LDA gives Cu2GeSe2Te2Zn (P1) (remark: doubtful: it includes the strain energy of another functional's geometry) an energy of mixing from Cu2ZnGeTe4 and Cu2ZnGeSe4 in the I-4 structure of 11.77 meV/atom.
r²SCAN predicts that Br3ClCs2Hg (Immm) has a volume of 38.9 Å³/atom.
r²SCAN+SOC gives the La-Pd-Au compound LaPd4Au (Cmmm) a theoretical band gap of 0.00 eV.
HSE predicts that potassium cadmium chloride (K3Cd2Cl7) (I4/mmm) has a density of 2.765 g/cm³, a mean distance to the nearest neighbour of 2.760 Å, a lattice constant a of 5.237 Å, a lattice constant c of 25.85 Å and a mean distance from the K site to its first shell of neighbours of 3.567 Å.
DSH+SOC predicts that lanthanum yttrium lutetium oxide (LaY2LuO6) (P3m1) ((0001) in-plane biaxial strain of -1%) has a theoretical smallest direct gap of 6.977 eV.
PET-OMat-S (machine-learned potential) predicts that the Ba-Ag-Ga-Sn compound BaAgGaSn2 (I4mm) has a bulk modulus of 46 GPa.
TPSS predicts that lanthanum platinum phosphide (LaPtP) (P-6m2) has a theoretical band gap of 0.00 eV.
r²SCAN gives Cs3Rb2CuSb2 (R-3m) a formation energy of -0.50 eV/atom.
r²SCAN predicts that MgZnTe2 (P-4m2) (-1.5% biaxial strain in the (001) plane) has a lattice constant a of 4.365 Å, a lattice constant c of 12.89 Å, a density of 4.665 g/cm³, a mean distance to the nearest neighbour of 2.699 Å, a shortest distance from Te to its first shell of neighbours of 2.655 Å and a longest distance from Te to its first shell of neighbours of 2.773 Å.
Measurements on Pt (Fm-3m) find a plasma energy of 5.15 eV (fcc, optical). GGA-PBEsol gives fcc Pt a density of states within about 0.2 eV of the Fermi level of 1.768 states/eV per atom, a mean Fermi velocity of 4.373 10⁵ m/s, a Drude plasma energy (mean over directions) of 8.910 eV and a resistivity times mean free path, ρλ (mean over directions) of 3.450 10⁻¹⁶ Ω m².
HSEsol predicts that the Pd-Ni-Sn compound PdNiSn4 (P4/mmm) (under an applied pressure of 4 GPa) (remark: without LO-TO splitting) has a highest zone-center phonon of 198 cm-1.
HSE06+D3(BJ) predicts that Hf2SSe5Ti (Cm) has a theoretical band gap of 0.52 eV.
HSE12s+SOC predicts that LaPdGeC (P4/nmm) has a theoretical band gap of 0.00 eV.
GGA-PBEsol predicts that strontium nickel silicide (SrNiSi) (P4/nmm) (remark: without LO-TO splitting) has a highest zone-center phonon of 360 cm-1.
HISS+SOC gives GeNiSb (R-3m) a theoretical band gap of 0.00 eV.
r²SCAN predicts that barium copper arsenide (BaCuAs) (P-6m2) (remark: without LO-TO splitting) has a highest zone-center phonon of 178 cm-1.
MACE-MPA-0 (machine-learned potential) predicts that scandium zirconium sulfide (Sc2ZrS4) (Cmmm) has a lowest optical phonon at the zone centre (negative if imaginary) of 93.79 cm⁻¹.
r²SCAN predicts that As2SSc3 (P-3m1) ((0001) in-plane biaxial strain of +2.4%) has a lowest optical phonon at the zone centre (negative if imaginary) of 112.5 cm⁻¹.
r²SCAN-L predicts that Mg5SSe2Te3Zn (Pm) (remark: doubtful: it includes the strain energy of another functional's geometry) has a formation energy of -1.10 eV/atom.
HSE gives niobium tantalum carbide (NbTa2C2) (R-3m) a formation energy of -0.77 eV/atom.
r²SCAN gives vanadium chromium boride (VCr3B2) (Fmm2) (+1.6% [001] uniaxial strain, lateral dimensions fixed) a mean distance to the nearest neighbour of 2.188 Å, a shortest distance from B to its first shell of neighbours of 2.146 Å and a longest distance from B to its first shell of neighbours of 2.220 Å.
MACE-MPA-0 (machine-learned potential) gives the Nb-V-Ta compound NbVTa2 (Fm-3m) a formation energy of 0.03 eV/atom.
GGA-PBEsol predicts that Ag2CdSSiTe3 (Cm) (remark: doubtful) has a hole mass (harmonic mean over directions) of 0.487 m_e.
r²SCAN predicts that indium aluminum selenide (InAlSe2) (Pnma) has an electron effective mass of 0.32 m_e.
Experimentally, AlFe3 (Fm-3m) has a saturation moment per atom of 1.3 μB. revTPSS predicts that D03 AlFe3 has a magnetic moment of 1.50 μB/atom.
SevenNet-0+D3(BJ) (machine-learned potential) predicts that C2F6O6Se2Zn (R-3) has a shear modulus (Hill average) of 12.73 GPa, a Young's modulus (Hill average) of 31.69 GPa, an elastic constant C11 of 38.17 GPa, an elastic constant C12 of 10.01 GPa, an elastic constant C13 of 10.78 GPa and an elastic constant C33 of 47.69 GPa.
SCAN+rVV10 predicts that CdGe2O4Zn (Pm) (remark: doubtful) has a hole mass (harmonic mean over directions) of 1.046 m_e.
HSE predicts that CHf4N (Cmmm) has a formation energy of -1.00 eV/atom.
r²SCAN predicts that CrRh3 (Pm-3m) (remark: without LO-TO splitting) has a highest zone-center phonon of 228 cm-1.
r²SCAN+SOC gives AgAsTe2Tl2 (I-4m2) a density of states within about 0.2 eV of the Fermi level of 0.087 states/eV per atom.
HSE gives cadmium aluminum selenide (Cd3Al2Se6) (R3) a theoretical band gap of 2.40 eV.
r²SCAN predicts that Be2Al2Si2P5N (P1) (-1.2% uniaxial strain along [100]) (remark: without LO-TO splitting) has a highest zone-center phonon of 679 cm-1.